SevenNet-l3i5 (machine-learned potential) run on Sc4SiGe3 in No. 8 finished: cell volume per atom = 19.1 Å^3/atom